Calculated properties

Q: What does PBE0-D3(BJ)//ωB97X-D3(BJ) give for the gas-phase ion-pair process e⁻ + La(OAc)₃ → La(OAc)₂⁺ + OAc⁻ + e⁻ (remark: not checked against measurements)?
A: The minimum energy thermochemically required for the reaction at 0 K is 7.60 eV.

Task: estimate the PBE0-D3(BJ)//ωB97X-D3(BJ) result for the gas-phase dissociative ionization e⁻ + AlMe2(NC4H8) → AlMe(NC4H8) + CH3⁺ + 2 e⁻ (ligand: pyrrolidino) (remark: not checked against measurements).
Answer: minimum energy thermochemically required for the reaction at 0 K 13.41 eV

Q: What does CCSD(T)//ωB97X-D3(BJ) give for the gas-phase dissociative electron attachment e⁻ + VF5 → VF4⁻ + F (remark: not checked against measurements; a large triples correction)?
A: The minimum energy thermochemically required for the reaction at 0 K is -0.44 eV.

Task: estimate the B2GP-PLYP-D3(BJ)//ωB97X-D3(BJ) result for the gas-phase dissociative ionization e⁻ + GaMe3(thf) → GaMe2(thf) + CH3⁺ + 2 e⁻ (thf: tetrahydrofuran) (remark: not checked against measurements).
Answer: minimum energy thermochemically required for the reaction at 0 K 13.13 eV